Be3HgTe4 in P-43m (+1.5% biaxial strain in the (110) plane) was studied in DFT (PBEsol), where its minimum optical phonon frequency ω_min at the Γ point (imaginary modes negative) equals 50.49 cm-1.
Co3Al2Ge2 in Immm (+0.5% biaxial strain in the (100) plane) was studied in hybrid DFT (HSE06), where its near-Fermi-level density of states (DOS, window half-width ≈ 0.2 eV) equals 0.261 states/eV per atom, its strain energy E_s equals 0.494 meV per atom and its average of the two in-plane principal stresses (tension taken as positive) equals 1.484 GPa.
NaHf2N3 in P-3m1 (+1% biaxial strain in the (0001) plane, other dimensions held) was studied in DFT (r2SCAN) (remark: without LO-TO splitting), where its top zone-centre optical mode equals 638 cm-1.
Mg4SSe3 in Pm-3m was studied in DFT (r2SCAN), where its cell volume per atom equals 19.7 Å³ per atom.
Within DFT (PBEsol), MgZn4S4Te in P1 is found to have a CBM effective mass of 0.16 m₀.
CuAl5 in P-1 was studied in DFT (PBEsol), where its λ_ep equals 0.415 and its electron mean free path λ (300 K) equals 14.41 nm.
WCoPt in Imm2 was studied in PET-OMat-S (machine-learned potential) (remark: without LO-TO splitting), where its top zone-centre optical mode equals 211 cm-1.
Within HISS, TiVAl2 in I4/mmm is found to have a minimum optical phonon frequency ω_min at the Γ point (imaginary modes negative) of 99.32 cm-1.